r2SCAN meta-GGA run on tetragonal InZn3Zr12 (space group P4/mmm) finished: interband ε_2 averaged over 800–2500 nm = 51
r2SCAN meta-GGA run on tetragonal RhRuYSi2 (space group I-4m2) finished: interband ε_2 averaged over 800–2500 nm = 19
r2SCAN meta-GGA run on hexagonal SnIrZr (space group P-62c) finished: interband ε_2 averaged over 800–2500 nm = 21
r2SCAN meta-GGA run on tetragonal AlFe4Ti5 (space group P4/mmm) finished: interband ε_2 averaged over 800–2500 nm = 36
r2SCAN meta-GGA run on orthorhombic Ga4RhMg (space group Pmma) finished: interband ε_2 averaged over 800–2500 nm = 30
r2SCAN meta-GGA run on tetragonal InAu5Te (space group P4/mmm) finished: interband ε_2 averaged over 800–2500 nm = 45
r2SCAN meta-GGA run on tetragonal FeMoBaP2 (space group I-4m2) finished: interband ε_2 averaged over 800–2500 nm = 19
r2SCAN meta-GGA run on tetragonal AlV3 (space group P4/mmm) finished: interband ε_2 averaged over 800–2500 nm = 33